First-principles data

compound, case, method, remark, result
Ru(CH3C(O)CHC(CH2)O)(acac) dissociation to Ru(acac) + CH3C(O)CHC(CH2)O (all species adsorbed on Ru(10-15)), acac: acetylacetonate, rev-vdW-DF2, this method puts whole depositions too far uphill, "surface reaction energy ΔE, each adsorbate in its own cell -0.16 eV"
a-SiO2 (4.1 OH/nm²), "reaction O-H* + MoCl5 → O-MoCl4* + HCl at a full inhibitor layer of butylphosphonic acid (bound by BuPO3H2 + OH* → PC4H10O3* + H2O; 3.4 per nm²), less one molecule per cell,, surface cell area 1.45 nm²", HSE06-D3(BJ)//r²SCAN+rVV10, not checked against measurements; one patch of a glass that a learned potential made; the separated products may be too high; the slab has a lower form, overall energy change of reaction from isolated reactants to isolated products -0.75 eV
surface reaction BH2Br_ads → BHBr_ads + H_ads on single-crystal Mo(110), -, optB88-vdW//rev-vdW-DF2, not checked against measurements, "surface reaction energy ΔE, each adsorbate in its own cell 0.02 eV"